{"formula": "CoIrPt4Al8", "sg": "No. 12", "xc": "HISS", "remark": "doubtful: it includes the strain energy of another functional's geometry", "energy of mixing from CoPt2Al4 and IrPt2Al4 in the R-3m structure [meV/atom]": 3.964}